Relaxed structures from a DFT study of Cl on C's site at the threading edge (a-type) dislocation in SiC (P63mc)

They can include metastable forms and reference structures, such as a clean host or a free molecule. Learned potentials proposed many of the starting structures, and made any amorphous part.

The defect in the dipole's cell (C239ClSi240, net moment 1 μB), relaxed in r2SCAN:
480
Lattice="13.9724 -16.1839 0.0157 16.7774 16.1839 -0.0009 0 0 10.0766" pbc="T T T"
Si 19.738 -5.729 0.012
Si 3.005 -3.281 0.005
Si 8.893 -3.328 0.011
Si 11.84 -3.193 0.01
Si 14.881 -3.139 0.011
Si 18.011 -3.044 0.012
Si 9.93 -0.517 0.007
Si 12.94 -0.438 0.008
Si 15.993 -0.376 0.016
Si 26.531 -0.398 0.013
Si 4.06 2.111 0.012
Si 7.65 2.105 0.024
Si 9.01 4.922 0.001
Si 21.189 5.172 0.01
Si 4.796 -0.78 0.078
Si 7.096 -0.799 0.111
Si 19.105 -0.256 0.094
C 5.948 -3.483 1.849
C 14.864 -13.965 1.898
C 13.509 -11.271 1.897
C 16.639 -11.308 1.907
C 10.446 -11.243 1.888
C 9.001 -8.594 1.883
C 12.041 -8.6 1.892
C 15.118 -8.587 1.9
C 18.235 -8.554 1.906
C 21.331 -8.52 1.909
C 7.478 -6.015 1.877
C 10.495 -5.958 1.888
C 13.521 -5.903 1.896
C 16.604 -5.845 1.899
C 19.753 -5.696 1.91
C 22.883 -5.707 1.906
C 8.888 -3.355 1.887
C 3.016 -3.277 1.887
C 11.832 -3.219 1.898
C 14.859 -3.166 1.902
C 17.978 -3.06 1.91
C 24.624 -3.067 1.904
C 21.365 -2.801 1.894
C 4.66 -0.694 1.926
C 7.259 -0.744 1.944
C 1.838 -0.497 1.874
C 10.002 -0.535 1.885
C 12.926 -0.451 1.89
C 15.904 -0.397 1.895
C 26.573 -0.408 1.899
C 29.609 -0.444 1.896
C 23.535 -0.308 1.894
C 18.846 -0.187 1.894
C 4.124 2.092 1.896
C 7.515 2.066 1.905
C 10.773 2.225 1.894
C 13.87 2.302 1.885
C 25.536 2.322 1.876
C 28.542 2.256 1.891
C 16.848 2.388 1.868
C 19.76 2.508 1.852
C 22.62 2.481 1.862
C 5.825 4.824 1.893
C 8.977 4.9 1.901
C 12.1 4.984 1.891
C 15.159 5.032 1.882
C 24.206 5.027 1.878
C 18.17 5.077 1.876
C 21.187 5.107 1.88
C 22.723 7.635 1.878
C 10.464 7.693 1.892
C 13.564 7.699 1.886
C 16.616 7.702 1.882
C 19.653 7.674 1.878
C 21.196 10.203 1.874
C 18.177 10.317 1.882
C 12.057 10.392 1.885
C 15.141 10.37 1.884
C 16.819 13.024 1.886
C 13.771 13.061 1.887
Si 21.68 -0.789 2.244
Si 13.235 -14.858 2.524
Si 11.937 -12.154 2.524
Si 15.031 -12.18 2.522
Si 10.505 -9.484 2.524
Si 13.568 -9.49 2.526
Si 16.673 -9.488 2.525
Si 19.79 -9.498 2.524
Si 8.996 -6.86 2.524
Si 5.943 -6.832 2.522
Si 12.023 -6.832 2.525
Si 15.084 -6.785 2.525
Si 18.203 -6.698 2.524
Si 21.316 -6.652 2.524
Si 4.443 -4.264 2.515
Si 7.445 -4.3 2.517
Si 10.405 -4.206 2.524
Si 13.391 -4.116 2.526
Si 16.479 -4.037 2.527
Si 26.143 -4.007 2.527
Si 22.941 -3.851 2.514
Si 19.685 -3.793 2.522
Si 5.956 -1.787 2.512
Si 8.7 -1.606 2.524
Si 3.184 -1.517 2.532
Si 11.537 -1.431 2.523
Si 14.505 -1.371 2.522
Si 17.574 -1.256 2.517
Si 24.953 -1.292 2.504
Si 28.032 -1.347 2.523
Si 5.754 0.947 2.466
Si 9.288 1.193 2.506
Si 2.391 1.25 2.503
Si 12.431 1.326 2.515
Si 15.463 1.384 2.514
Si 26.96 1.367 2.52
Si 18.39 1.491 2.492
Si 23.98 1.473 2.494
Si 4.221 3.912 2.499
Si 7.426 3.902 2.501
Si 10.593 4.028 2.511
Si 13.682 4.089 2.514
Si 16.702 4.141 2.512
Si 25.668 4.09 2.517
Si 19.694 4.223 2.523
Si 22.669 4.205 2.525
Si 8.927 6.737 2.514
Si 12.034 6.785 2.515
Si 15.103 6.8 2.516
Si 18.135 6.813 2.519
Si 21.181 6.821 2.523
Si 24.236 6.759 2.521
Si 19.664 9.396 2.52
Si 10.472 9.518 2.512
Si 13.588 9.481 2.515
Si 16.643 9.455 2.518
Si 15.262 12.138 2.516
Si 18.267 12.064 2.52
Si 17.074 14.799 2.514
Si 21.167 1.582 2.586
C 5.944 -1.873 4.329
C 13.281 -14.864 4.425
C 11.958 -12.162 4.42
C 15.047 -12.186 4.423
C 10.515 -9.491 4.414
C 13.576 -9.498 4.421
C 16.677 -9.495 4.428
C 19.791 -9.515 4.434
C 8.999 -6.869 4.406
C 5.941 -6.838 4.402
C 12.021 -6.846 4.416
C 15.078 -6.796 4.426
C 18.198 -6.722 4.433
C 21.318 -6.676 4.435
C 4.436 -4.29 4.388
C 7.446 -4.33 4.392
C 10.4 -4.234 4.406
C 13.366 -4.135 4.42
C 16.455 -4.058 4.43
C 26.156 -4.009 4.43
C 19.682 -3.854 4.439
C 22.953 -3.913 4.439
C 8.729 -1.688 4.403
C 3.228 -1.539 4.406
C 11.495 -1.46 4.417
C 14.446 -1.397 4.417
C 28.085 -1.362 4.42
C 17.457 -1.312 4.414
C 25.011 -1.31 4.407
C 5.676 1.043 4.414
C 9.254 1.186 4.423
C 2.423 1.254 4.415
C 12.372 1.314 4.42
C 15.399 1.369 4.416
C 27.006 1.361 4.419
C 24.044 1.498 4.398
C 18.311 1.553 4.395
C 21.176 1.664 4.379
C 4.223 3.921 4.41
C 7.414 3.874 4.415
C 10.576 4.015 4.415
C 13.657 4.076 4.414
C 16.673 4.146 4.408
C 25.691 4.09 4.412
C 19.669 4.249 4.4
C 22.694 4.225 4.402
C 8.921 6.719 4.418
C 12.027 6.774 4.415
C 15.092 6.798 4.411
C 18.123 6.819 4.403
C 21.18 6.825 4.4
C 24.245 6.765 4.406
C 19.66 9.389 4.398
C 10.479 9.497 4.418
C 13.591 9.478 4.413
C 16.645 9.454 4.406
C 15.283 12.132 4.408
C 18.283 12.056 4.4
C 17.124 14.782 4.409
Cl 21.605 -1.035 4.547
Si 14.896 -13.97 5.046
Si 13.523 -11.277 5.044
Si 16.644 -11.316 5.04
Si 10.462 -11.243 5.045
Si 9.003 -8.597 5.044
Si 12.043 -8.607 5.044
Si 15.116 -8.594 5.044
Si 18.23 -8.577 5.046
Si 21.33 -8.55 5.047
Si 7.474 -6.033 5.042
Si 10.49 -5.974 5.044
Si 13.508 -5.912 5.045
Si 16.588 -5.853 5.048
Si 19.73 -5.765 5.047
Si 22.904 -5.774 5.048
Si 5.944 -3.528 5.047
Si 8.88 -3.414 5.049
Si 3.043 -3.293 5.034
Si 11.802 -3.235 5.043
Si 14.819 -3.168 5.043
Si 4.78 -0.711 5.002
Si 12.87 -0.467 5.048
Si 15.853 -0.409 5.044
Si 18.75 -0.146 5.017
Si 7.504 2.02 5.038
Si 4.123 2.105 5.02
Si 10.748 2.213 5.039
Si 13.838 2.281 5.041
Si 28.582 2.252 5.047
Si 16.809 2.382 5.045
Si 19.749 2.497 5.021
Si 22.598 2.482 5.027
Si 5.824 4.807 5.03
Si 8.97 4.869 5.027
Si 12.092 4.964 5.034
Si 15.147 5.021 5.036
Si 24.211 5.034 5.043
Si 18.154 5.077 5.036
Si 21.18 5.096 5.028
Si 22.718 7.628 5.039
Si 10.469 7.663 5.033
Si 13.565 7.689 5.035
Si 16.615 7.697 5.036
Si 19.649 7.665 5.037
Si 21.193 10.189 5.039
Si 18.186 10.309 5.035
Si 12.07 10.382 5.035
Si 15.154 10.362 5.036
Si 16.854 13.015 5.035
Si 13.808 13.054 5.034
Si 21.331 -3.199 5.128
Si 24.653 -3.073 5.056
Si 17.917 -3.041 5.053
Si 7.244 -1.01 5.096
Si 9.94 -0.556 5.066
Si 1.92 -0.507 5.057
Si 29.68 -0.45 5.054
Si 26.668 -0.399 5.051
Si 23.832 -0.152 5.118
Si 25.58 2.345 5.051
C 14.879 -13.965 6.941
C 13.514 -11.266 6.934
C 16.635 -11.305 6.935
C 10.453 -11.237 6.93
C 9.009 -8.576 6.923
C 12.043 -8.591 6.931
C 15.116 -8.584 6.937
C 18.233 -8.573 6.944
C 21.332 -8.54 6.946
C 7.481 -6.001 6.917
C 10.49 -5.943 6.926
C 13.514 -5.895 6.934
C 16.603 -5.849 6.943
C 19.742 -5.741 6.948
C 5.947 -3.502 6.908
C 3.036 -3.287 6.904
C 8.859 -3.347 6.915
C 11.8 -3.214 6.928
C 14.84 -3.163 6.934
C 17.971 -3.075 6.944
C 24.61 -3.059 6.943
C 5.124 -0.788 6.876
C 6.759 -0.808 6.891
C 2.041 -0.511 6.938
C 9.787 -0.542 6.943
C 12.844 -0.46 6.935
C 15.872 -0.41 6.931
C 26.624 -0.409 6.937
C 29.694 -0.449 6.94
C 18.882 -0.312 6.905
C 23.582 -0.314 6.92
C 4.116 2.114 6.925
C 7.582 2.095 6.936
C 10.787 2.236 6.934
C 13.865 2.297 6.932
C 25.544 2.321 6.933
C 28.561 2.255 6.936
C 16.858 2.358 6.929
C 22.646 2.547 6.896
C 19.748 2.558 6.898
C 5.833 4.802 6.932
C 8.993 4.907 6.923
C 12.107 4.99 6.926
C 15.163 5.03 6.924
C 18.162 5.103 6.916
C 24.218 5.059 6.92
C 21.187 5.16 6.9
C 10.469 7.689 6.928
C 13.567 7.705 6.926
C 16.615 7.717 6.92
C 19.648 7.698 6.913
C 22.725 7.663 6.915
C 21.194 10.215 6.912
C 18.181 10.328 6.915
C 12.055 10.401 6.928
C 15.147 10.381 6.923
C 16.849 13.028 6.918
C 13.786 13.068 6.922
C 22.879 -5.73 6.95
C 21.303 -2.887 6.961
Si 4.572 -2.498 7.546
Si 20.093 0.867 7.545
Si 22.319 0.858 7.537
Si 21.193 3.464 7.55
Si 16.534 -13.108 7.569
Si 13.375 -13.041 7.568
Si 12.001 -10.36 7.565
Si 15.09 -10.385 7.565
Si 18.232 -10.428 7.567
Si 8.971 -10.309 7.566
Si 7.487 -7.716 7.563
Si 10.522 -7.698 7.565
Si 13.567 -7.684 7.565
Si 16.657 -7.667 7.566
Si 19.771 -7.611 7.57
Si 22.878 -7.587 7.572
Si 5.952 -5.187 7.564
Si 8.956 -5.093 7.568
Si 11.96 -4.998 7.564
Si 15.011 -4.958 7.565
Si 18.115 -4.882 7.566
Si 24.493 -4.865 7.568
Si 21.303 -4.792 7.59
Si 7.332 -2.544 7.57
Si 10.233 -2.324 7.565
Si 13.238 -2.247 7.563
Si 16.298 -2.185 7.567
Si 26.272 -2.185 7.568
Si 23.092 -2.083 7.558
Si 19.444 -2.042 7.564
Si 3.759 0.34 7.567
Si 8.076 0.339 7.586
Si 0.574 0.449 7.56
Si 11.218 0.457 7.57
Si 14.273 0.517 7.567
Si 28.237 0.491 7.573
Si 17.273 0.589 7.569
Si 25.207 0.572 7.585
Si 5.845 2.93 7.569
Si 9.124 3.096 7.558
Si 12.276 3.196 7.559
Si 27.097 3.19 7.569
Si 15.319 3.251 7.563
Si 24.136 3.332 7.562
Si 18.257 3.367 7.558
Si 7.39 5.779 7.554
Si 10.522 5.865 7.554
Si 13.618 5.915 7.556
Si 22.715 5.949 7.561
Si 16.647 5.961 7.558
Si 19.661 5.978 7.558
Si 21.188 8.501 7.559
Si 12.024 8.597 7.554
Si 15.102 8.606 7.556
Si 18.145 8.582 7.556
Si 19.726 11.151 7.556
Si 13.64 11.285 7.554
Si 16.707 11.257 7.554
Si 18.425 13.898 7.555
Si 15.39 13.96 7.553
C 8.961 -10.307 9.447
C 7.491 -7.701 9.443
C 5.957 -5.155 9.435
C 4.515 -2.483 9.428
C 7.389 -2.501 9.438
C 3.566 0.371 9.434
C 8.269 0.381 9.443
C 17.413 0.614 9.442
C 22.046 0.841 9.436
C 20.401 0.858 9.435
C 15.358 3.274 9.445
C 24.108 3.324 9.432
C 18.3 3.373 9.428
C 21.205 3.509 9.417
C 16.66 5.969 9.443
C 19.668 5.998 9.437
C 22.722 5.965 9.438
C 21.194 8.515 9.44
C 15.1 8.616 9.448
C 18.141 8.592 9.444
C 19.712 11.159 9.445
C 13.62 11.295 9.45
C 16.689 11.269 9.448
C 18.373 13.912 9.446
C 15.338 13.97 9.448
C 14.444 -15.722 9.458
C 16.503 -13.097 9.471
C 13.336 -13.033 9.462
C 11.988 -10.353 9.457
C 15.079 -10.378 9.466
C 18.232 -10.424 9.473
C 10.524 -7.691 9.453
C 13.57 -7.674 9.461
C 16.664 -7.66 9.467
C 19.773 -7.59 9.475
C 22.875 -7.568 9.475
C 8.973 -5.075 9.451
C 11.977 -4.982 9.459
C 15.032 -4.946 9.463
C 18.135 -4.871 9.468
C 21.306 -4.759 9.486
C 24.477 -4.85 9.467
C 10.284 -2.299 9.455
C 13.293 -2.232 9.46
C 16.364 -2.178 9.468
C 26.217 -2.178 9.467
C 19.548 -2.06 9.478
C 23.033 -2.072 9.455
C 11.323 0.483 9.45
C 14.364 0.537 9.454
C 28.146 0.496 9.461
C 25.066 0.565 9.462
C 5.847 2.893 9.467
C 9.154 3.118 9.464
C 12.313 3.216 9.456
C 27.058 3.195 9.451
C 7.39 5.788 9.461
C 10.53 5.883 9.458
C 13.629 5.931 9.45
C 12.021 8.61 9.452
Si 14.831 -13.958 10.085
Si 13.494 -11.258 10.084
Si 16.619 -11.299 10.087
Si 10.432 -11.227 10.082
Si 8.999 -8.57 10.082
Si 12.038 -8.582 10.083
Si 15.113 -8.575 10.083
Si 18.231 -8.564 10.084
Si 21.331 -8.53 10.087
Si 7.48 -5.98 10.082
Si 10.498 -5.934 10.083
Si 13.526 -5.88 10.083
Si 16.612 -5.833 10.081
Si 22.879 -5.721 10.085
Si 5.946 -3.44 10.064
Si 24.58 -3.045 10.079
Si 21.29 -2.876 10.06
Si 1.91 -0.499 10.069
Si 29.612 -0.439 10.087
Si 23.389 -0.278 10.076
Si 10.846 2.249 10.079
Si 13.929 2.311 10.077
Si 25.487 2.336 10.078
Si 28.512 2.265 10.083
Si 16.926 2.372 10.071
Si 19.821 2.539 10.073
Si 22.574 2.528 10.078
Si 5.833 4.803 10.07
Si 12.13 5.001 10.075
Si 15.188 5.039 10.074
Si 18.19 5.098 10.077
Si 24.193 5.053 10.079
Si 10.476 7.698 10.072
Si 13.574 7.711 10.073
Si 16.623 7.716 10.076
Si 19.654 7.707 10.079
Si 22.727 7.671 10.079
Si 21.199 10.234 10.078
Si 18.173 10.33 10.077
Si 12.05 10.407 10.069
Si 15.14 10.385 10.073
Si 16.815 13.039 10.076
Si 13.755 13.076 10.072

The defect in the dipole's cell (C239ClSi240, charge -1), relaxed in r2SCAN:
480
Lattice="13.9724 -16.1839 0.0157 16.7774 16.1839 -0.0009 0 0 10.0766" pbc="T T T"
Si 7.481 -5.962 0.009
Si 10.498 -5.927 0.01
Si 3.009 -3.27 0.009
Si 8.896 -3.323 0.021
Si 11.843 -3.194 0.011
Si 9.944 -0.522 0.016
Si 12.953 -0.442 0.006
Si 16.006 -0.383 0.011
Si 26.522 -0.399 0.013
Si 7.67 2.071 0.047
Si 9.018 4.893 0.004
Si 21.191 5.187 0.012
Si 19.657 7.724 0.004
Si 21.202 10.253 0.006
Si 4.811 -0.776 0.065
Si 7.12 -0.812 0.124
Si 19.122 -0.257 0.083
C 14.813 -13.959 1.894
C 13.49 -11.266 1.896
C 16.615 -11.306 1.904
C 10.433 -11.235 1.889
C 8.996 -8.583 1.886
C 12.037 -8.597 1.893
C 15.112 -8.587 1.899
C 18.235 -8.573 1.904
C 21.332 -8.544 1.906
C 7.478 -5.998 1.881
C 10.503 -5.958 1.891
C 13.527 -5.905 1.896
C 16.612 -5.854 1.898
C 19.757 -5.718 1.906
C 22.882 -5.723 1.903
C 5.95 -3.454 1.866
C 8.914 -3.364 1.893
C 3.011 -3.27 1.887
C 11.852 -3.225 1.898
C 14.878 -3.173 1.898
C 17.994 -3.066 1.905
C 24.616 -3.073 1.902
C 21.363 -2.817 1.883
C 7.315 -0.785 1.924
C 4.657 -0.695 1.904
C 1.823 -0.494 1.875
C 10.043 -0.546 1.887
C 12.964 -0.458 1.889
C 15.94 -0.404 1.893
C 26.554 -0.408 1.9
C 29.59 -0.443 1.896
C 23.519 -0.31 1.902
C 18.877 -0.181 1.894
C 4.026 2.116 1.871
C 7.553 2.055 1.919
C 10.815 2.223 1.881
C 13.899 2.3 1.881
C 25.521 2.327 1.877
C 28.514 2.261 1.89
C 16.864 2.391 1.864
C 19.767 2.517 1.857
C 22.614 2.485 1.869
C 5.819 4.793 1.893
C 8.989 4.887 1.902
C 12.117 4.982 1.888
C 15.17 5.036 1.881
C 24.199 5.036 1.881
C 18.177 5.088 1.876
C 21.188 5.12 1.882
C 10.468 7.682 1.891
C 13.568 7.7 1.885
C 16.619 7.709 1.882
C 19.655 7.688 1.881
C 22.722 7.651 1.881
C 21.197 10.222 1.879
C 18.175 10.325 1.883
C 12.054 10.388 1.884
C 15.138 10.373 1.884
C 16.811 13.028 1.886
C 13.761 13.06 1.886
Si 21.67 -0.806 2.242
Si 13.204 -14.855 2.526
Si 15.008 -12.18 2.524
Si 11.922 -12.148 2.525
Si 10.499 -9.473 2.526
Si 13.56 -9.487 2.526
Si 16.663 -9.496 2.524
Si 19.79 -9.536 2.525
Si 5.946 -6.809 2.525
Si 8.994 -6.842 2.527
Si 12.023 -6.829 2.527
Si 15.084 -6.789 2.524
Si 18.205 -6.724 2.521
Si 21.318 -6.684 2.521
Si 7.45 -4.272 2.527
Si 4.452 -4.235 2.525
Si 10.415 -4.204 2.533
Si 13.399 -4.119 2.525
Si 16.489 -4.047 2.522
Si 26.138 -4.012 2.525
Si 22.939 -3.869 2.509
Si 19.691 -3.825 2.515
Si 5.987 -1.737 2.543
Si 3.184 -1.51 2.538
Si 11.562 -1.436 2.524
Si 14.53 -1.379 2.513
Si 17.605 -1.263 2.498
Si 24.941 -1.298 2.5
Si 28.019 -1.347 2.521
Si 5.484 0.974 2.525
Si 9.34 1.181 2.517
Si 2.324 1.26 2.514
Si 12.459 1.32 2.514
Si 15.48 1.385 2.506
Si 26.943 1.37 2.52
Si 18.399 1.498 2.477
Si 23.974 1.476 2.495
Si 4.191 3.91 2.505
Si 7.437 3.854 2.522
Si 10.608 4.016 2.51
Si 13.693 4.088 2.512
Si 25.66 4.099 2.518
Si 16.71 4.152 2.507
Si 19.699 4.239 2.522
Si 22.667 4.216 2.527
Si 8.932 6.708 2.515
Si 12.04 6.779 2.514
Si 15.108 6.806 2.515
Si 18.14 6.829 2.519
Si 21.184 6.84 2.524
Si 24.233 6.775 2.523
Si 19.67 9.417 2.523
Si 10.473 9.502 2.509
Si 13.59 9.481 2.514
Si 16.645 9.464 2.519
Si 15.26 12.143 2.515
Si 18.268 12.076 2.523
Si 17.064 14.804 2.515
Si 8.731 -1.613 2.553
Si 21.167 1.578 2.585
C 13.219 -14.863 4.424
C 11.937 -12.155 4.421
C 15.015 -12.179 4.424
C 19.793 -9.552 4.432
C 10.507 -9.479 4.417
C 13.566 -9.491 4.422
C 16.664 -9.498 4.426
C 8.996 -6.854 4.41
C 5.943 -6.817 4.405
C 12.022 -6.839 4.418
C 15.082 -6.796 4.425
C 18.201 -6.747 4.43
C 21.32 -6.704 4.432
C 7.451 -4.299 4.398
C 4.457 -4.245 4.395
C 10.409 -4.227 4.414
C 13.387 -4.137 4.42
C 16.479 -4.06 4.427
C 26.141 -4.011 4.428
C 19.685 -3.898 4.435
C 22.944 -3.929 4.434
C 6.003 -1.766 4.36
C 8.747 -1.669 4.42
C 3.2 -1.545 4.406
C 11.551 -1.473 4.415
C 14.502 -1.408 4.41
C 28.056 -1.364 4.418
C 17.559 -1.319 4.398
C 24.97 -1.316 4.402
C 5.269 0.999 4.37
C 9.477 1.205 4.401
C 2.293 1.268 4.418
C 12.461 1.308 4.416
C 15.444 1.377 4.411
C 26.976 1.366 4.419
C 24.036 1.511 4.398
C 18.326 1.577 4.391
C 21.165 1.646 4.386
C 7.428 3.792 4.419
C 4.181 3.92 4.41
C 10.611 4.017 4.412
C 13.679 4.079 4.413
C 25.68 4.101 4.414
C 16.687 4.16 4.406
C 22.685 4.226 4.405
C 19.675 4.261 4.401
C 8.925 6.69 4.417
C 12.038 6.775 4.413
C 15.099 6.805 4.41
C 18.13 6.835 4.404
C 21.182 6.839 4.402
C 24.238 6.775 4.408
C 19.669 9.413 4.402
C 10.478 9.483 4.416
C 13.59 9.481 4.412
C 16.644 9.461 4.406
C 15.271 12.135 4.408
C 18.274 12.061 4.402
C 17.094 14.784 4.408
Cl 21.448 -1.107 4.525
Si 14.822 -13.966 5.048
Si 13.508 -11.269 5.045
Si 16.628 -11.32 5.038
Si 10.452 -11.228 5.047
Si 8.997 -8.578 5.046
Si 12.039 -8.596 5.046
Si 15.113 -8.595 5.043
Si 18.234 -8.611 5.042
Si 21.331 -8.592 5.043
Si 7.474 -5.996 5.046
Si 10.49 -5.958 5.047
Si 13.513 -5.911 5.045
Si 16.598 -5.868 5.045
Si 19.732 -5.806 5.043
Si 22.901 -5.8 5.045
Si 5.971 -3.431 5.046
Si 3.039 -3.276 5.035
Si 11.816 -3.237 5.044
Si 14.838 -3.18 5.043
Si 4.748 -0.686 5.001
Si 12.903 -0.466 5.048
Si 15.858 -0.386 5.048
Si 7.673 1.709 5.044
Si 3.993 2.098 5.015
Si 10.847 2.217 5.027
Si 13.879 2.286 5.039
Si 28.549 2.26 5.049
Si 16.816 2.412 5.047
Si 19.762 2.522 5.028
Si 22.592 2.485 5.031
Si 5.835 4.728 5.023
Si 8.962 4.808 5.022
Si 12.102 4.967 5.032
Si 15.153 5.032 5.036
Si 24.204 5.047 5.045
Si 18.163 5.098 5.038
Si 21.183 5.117 5.031
Si 10.465 7.641 5.03
Si 13.566 7.692 5.034
Si 16.618 7.709 5.036
Si 19.657 7.691 5.038
Si 22.719 7.654 5.042
Si 21.206 10.232 5.041
Si 18.187 10.323 5.037
Si 12.064 10.375 5.033
Si 15.152 10.368 5.035
Si 16.847 13.021 5.035
Si 13.795 13.052 5.033
Si 8.883 -3.365 5.051
Si 21.32 -3.24 5.123
Si 17.953 -3.077 5.053
Si 24.636 -3.085 5.055
Si 7.301 -0.709 5.071
Si 9.985 -0.561 5.052
Si 1.897 -0.501 5.051
Si 26.658 -0.39 5.055
Si 29.658 -0.446 5.054
Si 18.639 -0.064 5.084
Si 23.861 -0.121 5.136
Si 25.571 2.362 5.055
C 14.839 -13.962 6.942
C 13.497 -11.261 6.935
C 16.617 -11.309 6.934
C 10.441 -11.229 6.932
C 9.004 -8.565 6.926
C 12.037 -8.585 6.932
C 15.112 -8.586 6.936
C 18.233 -8.595 6.942
C 21.333 -8.567 6.944
C 7.481 -5.987 6.92
C 10.49 -5.936 6.929
C 13.518 -5.895 6.935
C 16.611 -5.858 6.941
C 19.745 -5.764 6.945
C 22.878 -5.747 6.947
C 5.942 -3.491 6.907
C 3.026 -3.283 6.907
C 8.858 -3.337 6.922
C 11.812 -3.216 6.929
C 14.857 -3.168 6.933
C 17.99 -3.083 6.941
C 24.598 -3.066 6.941
C 5.09 -0.794 6.894
C 6.741 -0.827 6.941
C 2.012 -0.511 6.936
C 9.811 -0.549 6.943
C 12.876 -0.466 6.934
C 15.905 -0.41 6.927
C 26.604 -0.409 6.937
C 29.669 -0.449 6.94
C 18.937 -0.314 6.877
C 23.563 -0.318 6.915
C 4.064 2.112 6.928
C 7.621 2.059 6.947
C 10.832 2.23 6.93
C 13.897 2.297 6.93
C 25.53 2.328 6.936
C 28.535 2.259 6.937
C 16.876 2.371 6.928
C 19.753 2.571 6.9
C 22.644 2.555 6.897
C 5.832 4.769 6.927
C 9.003 4.882 6.921
C 12.122 4.987 6.925
C 15.174 5.037 6.924
C 18.169 5.115 6.917
C 24.212 5.069 6.923
C 21.188 5.172 6.902
C 10.472 7.675 6.926
C 13.571 7.707 6.924
C 16.618 7.725 6.92
C 19.651 7.711 6.914
C 22.724 7.677 6.918
C 21.194 10.229 6.915
C 18.178 10.335 6.917
C 12.051 10.395 6.926
C 15.143 10.384 6.922
C 16.837 13.031 6.918
C 13.772 13.067 6.921
C 21.3 -2.908 6.957
Si 4.57 -2.487 7.549
Si 20.109 0.89 7.548
Si 22.327 0.869 7.544
Si 5.854 2.882 7.543
Si 7.392 5.737 7.549
Si 16.509 -13.115 7.567
Si 13.353 -13.037 7.57
Si 18.232 -10.46 7.562
Si 11.992 -10.351 7.567
Si 15.082 -10.388 7.564
Si 8.966 -10.294 7.568
Si 7.487 -7.695 7.566
Si 10.518 -7.685 7.567
Si 13.565 -7.683 7.565
Si 16.661 -7.684 7.564
Si 19.773 -7.643 7.567
Si 5.953 -5.161 7.564
Si 8.954 -5.071 7.569
Si 11.96 -4.994 7.565
Si 15.017 -4.966 7.563
Si 18.123 -4.903 7.565
Si 24.488 -4.878 7.566
Si 21.303 -4.822 7.589
Si 7.318 -2.512 7.566
Si 10.231 -2.319 7.566
Si 13.246 -2.252 7.563
Si 16.312 -2.198 7.565
Si 26.263 -2.19 7.568
Si 19.473 -2.073 7.556
Si 23.084 -2.095 7.553
Si 3.743 0.332 7.56
Si 8.056 0.312 7.605
Si 0.557 0.449 7.559
Si 11.228 0.451 7.568
Si 14.284 0.518 7.57
Si 28.224 0.495 7.575
Si 17.271 0.614 7.576
Si 25.203 0.58 7.59
Si 9.133 3.062 7.55
Si 12.294 3.191 7.56
Si 27.085 3.2 7.573
Si 15.329 3.263 7.566
Si 24.132 3.347 7.566
Si 18.266 3.387 7.562
Si 21.198 3.481 7.554
Si 10.522 5.843 7.55
Si 13.621 5.917 7.556
Si 16.651 5.974 7.559
Si 19.665 5.998 7.56
Si 22.715 5.968 7.564
Si 21.19 8.523 7.561
Si 8.903 8.57 7.553
Si 12.021 8.588 7.552
Si 15.102 8.612 7.555
Si 18.146 8.595 7.557
Si 19.726 11.165 7.557
Si 13.635 11.283 7.552
Si 16.705 11.264 7.554
Si 18.42 13.904 7.554
Si 15.382 13.962 7.553
C 8.954 -10.297 9.449
C 7.489 -7.689 9.446
C 5.957 -5.144 9.44
C 4.516 -2.484 9.431
C 7.398 -2.513 9.441
C 3.549 0.364 9.433
C 17.437 0.61 9.439
C 22.047 0.849 9.437
C 20.406 0.867 9.433
C 15.375 3.277 9.444
C 24.101 3.334 9.436
C 18.309 3.383 9.429
C 21.207 3.519 9.421
C 13.638 5.932 9.449
C 16.666 5.977 9.444
C 19.671 6.01 9.439
C 22.72 5.978 9.441
C 21.194 8.528 9.443
C 15.101 8.62 9.448
C 18.141 8.6 9.445
C 19.709 11.166 9.447
C 13.615 11.295 9.448
C 16.685 11.273 9.448
C 18.366 13.915 9.447
C 15.328 13.971 9.448
C 14.426 -15.723 9.459
C 16.466 -13.097 9.466
C 13.31 -13.029 9.462
C 15.066 -10.378 9.465
C 18.227 -10.444 9.471
C 11.976 -10.348 9.457
C 10.522 -7.686 9.454
C 13.568 -7.674 9.461
C 16.665 -7.67 9.466
C 19.775 -7.611 9.473
C 22.876 -7.585 9.473
C 8.979 -5.073 9.453
C 11.984 -4.984 9.46
C 15.041 -4.952 9.462
C 18.143 -4.881 9.466
C 24.473 -4.857 9.465
C 21.307 -4.775 9.483
C 10.298 -2.304 9.457
C 13.308 -2.238 9.46
C 16.379 -2.184 9.464
C 26.207 -2.179 9.466
C 19.558 -2.061 9.468
C 23.026 -2.075 9.451
C 8.303 0.363 9.459
C 11.351 0.474 9.451
C 14.39 0.533 9.455
C 28.128 0.498 9.462
C 25.052 0.566 9.465
C 5.838 2.866 9.458
C 9.177 3.099 9.463
C 12.339 3.213 9.453
C 27.043 3.202 9.453
C 7.392 5.761 9.459
C 10.538 5.87 9.456
C 12.021 8.605 9.451
Si 14.806 -13.957 10.083
Si 13.481 -11.255 10.084
Si 16.604 -11.308 10.085
Si 10.423 -11.217 10.084
Si 8.995 -8.556 10.085
Si 12.032 -8.577 10.084
Si 15.107 -8.58 10.082
Si 18.23 -8.59 10.082
Si 21.332 -8.562 10.085
Si 13.525 -5.881 10.083
Si 16.615 -5.846 10.079
Si 19.741 -5.755 10.085
Si 22.88 -5.742 10.083
Si 5.955 -3.423 10.079
Si 14.886 -3.147 10.083
Si 18.02 -3.056 10.08
Si 24.576 -3.053 10.075
Si 21.295 -2.895 10.053
Si 1.907 -0.494 10.07
Si 29.603 -0.437 10.087
Si 23.381 -0.281 10.077
Si 4.027 2.105 10.07
Si 10.865 2.241 10.075
Si 13.942 2.311 10.075
Si 25.479 2.344 10.08
Si 28.496 2.27 10.084
Si 16.936 2.382 10.068
Si 22.575 2.537 10.082
Si 19.826 2.551 10.075
Si 5.831 4.762 10.07
Si 12.139 4.994 10.073
Si 15.194 5.045 10.073
Si 18.195 5.113 10.078
Si 24.19 5.066 10.082
Si 10.478 7.681 10.071
Si 13.577 7.711 10.072
Si 16.626 7.726 10.076
Si 22.727 7.69 10.082
Si 18.175 10.342 10.078
Si 12.049 10.4 10.067
Si 15.14 10.39 10.073
Si 16.814 13.045 10.076
Si 13.751 13.076 10.071
